First-principles data

r2SCAN run on interstitial diffusion of H along the (110) twin boundary of MnP-type NiSi (remark: not checked against measurements) finished: E_segr vs the same defect in bulk NiSi (<0 = bound) = -0.06 eV